Simulation summary

* Sc at the Σ3 STGB (boundary plane (111), tilt axis [11̄0]) in bcc Mo, substitutional at Mo site, 1.45 solute atoms/nm²: r2SCAN meta-GGA shortest Sc-Mo distance 2.91 Å, Bader charge of the Sc solute 1.46 e, expansion normal to the boundary, relative to the clean one 0.10 Å